{"compound": "clean Cu(111) dosed with 9.1 Cl atoms per nm²", "system": "one impact of a neutral 35 eV Ar atom, straight down the normal, aimed 0.84 Å off the Cl atom sitting 1.6 Å above the top and 0.17 Å off the Cu atom sitting 0.4 Å below the top, slab at 0 K", "method": "r²SCAN molecular dynamics", "remark": "the adsorbed layer starts crowded, so much of this may come from its strain's release; collision chains can meet their periodic images in this cell; one trajectory, not a mean", "final Ek(remaining atoms) at t = 235 fs [eV]": 11.21, "ΔE_pot at end of run (235 fs) [eV]": 10.82, "cumulative energy removed by heat-bath damping at the end of the run (t = 235 fs) [eV]": 8.95}
{"compound": "hexagonal VSi2", "space_group": "P6222, no. 180", "system": "(10-11) cleavage, C40-type, non-planar (corrugated) cut, the halves interpenetrating by 0.03 Å, both faces Si-terminated", "method": "DFT-r2SCAN", "remark": "r2SCAN probably overstates the clean faces' magnetism; this cut was chosen for its relaxed work, and a flat one may break fewer bonds", "largest site magnetic moment with the two halves pulled rigidly apart by 2.6 Å [Bohr magnetons]": 0.66, "largest site magnetic moment with the two halves pulled rigidly apart by 3.6 Å [Bohr magnetons]": 0.66, "maximum local magnetic moment at large rigid separation [Bohr magnetons]": 0.67}
{"compound": "aqueous oxidation of the Si-P bond of SiH2(OH)-PH2 (a cluster model of phosphorus-doped silicon) by peracetic acid with HF", "system": "3 further explicit waters, etchant at 1 mol/L, its parts already together, a second alternative to the lowest path found, multistep oxidation", "method": "ωB97M-V/SMD//B3LYP-D4", "remark": "this method missed its lab check; the vibrations don't confirm a saddle", "Gibbs energy of activation at 25 °C taken as the largest increase from the reactants or any preceding minimum [kJ mol⁻¹]": 98.9}
{"compound": "loss of one H atom from adsorbed CH3C to the surface, forming CH2C* and H*, on Al-terminated NiAl(100)", "method": "harmonic transition-state theory on r²SCAN+rVV10//rev-vdW-DF2", "remark": "the same calculation in rev-vdW-DF2 missed its lab check on barriers", "200 °C forward rate constant, log10(k/s⁻¹)": -1.1, "300 °C forward rate constant, log10(k/s⁻¹)": 1.3, "400 °C forward rate constant, log10(k/s⁻¹)": 2.9, "log₁₀(k_−1/s⁻¹), reverse step, per site with θ = 1 for each reacting adsorbate, T = 300 °C": 0.4}